{"formula": "Co7Ta", "sg": "P4/mmm, No. 123", "xc": "DFT-PBEsol", "remark": "doubtful", "net spin moment [Bohr magnetons per atom]": 1.1}
{"formula": "Fe3Co2Pd5", "sg": "C2/m", "case": "+1.6% biaxial strain in the (100) plane", "xc": "DFT-PBE", "net spin moment [Bohr magnetons per atom]": 1.5}
{"formula": "Co4InTl", "sg": "P-6m2", "xc": "DFT-r2SCAN", "net spin moment [Bohr magnetons per atom]": 1.0}
{"formula": "MnNb2O6", "sg": "P42/mnm", "xc": "DFT-PBEsol", "net spin moment [Bohr magnetons per atom]": 0.6}
{"formula": "CoCuMo2", "sg": "P4/mmm, No. 123", "case": "keeping the CoCuAl2 lattice", "xc": "DFT (LDA)", "net spin moment [Bohr magnetons per atom]": 0.0}
{"formula": "Ag3Co2CuSn2", "sg": "Pm, No. 6", "case": "keeping the Ag3CuPd2Sn2 lattice", "xc": "DFT (LDA)", "net spin moment [Bohr magnetons per atom]": 0.2}
{"formula": "Co3Fe4Ni", "sg": "I4/mmm, No. 139", "case": "-1.2% biaxial strain parallel to (100)", "xc": "rVV10", "net spin moment [Bohr magnetons per atom]": 2.1}
{"formula": "iron palladium", "sg": "Pm-3m, No. 221", "xc": "DFT-PBEsol", "remark": "not the ground state", "net spin moment [Bohr magnetons per atom]": 1.7, "experiment": "FePd (disordered fcc, Fm-3m): saturation moment per atom = 1.5 μB (298 K, atomically disordered)"}